{"formula": "Nb3PdS6", "sg": "R-3", "xc": "PET-OMAD-S (machine-learned potential)", "lowest optical-branch frequency at the BZ center (negative for an imaginary mode) [cm-1]": -47.69}
{"formula": "AsGe2La6Te3", "sg": "P-1, No. 2", "case": "neutral V_Te defect (site 2 of 2), 36-atom cell, chemical potentials of the pure elements", "xc": "PET-OMAD-S (machine-learned potential)", "energy of formation [eV]": 2.90}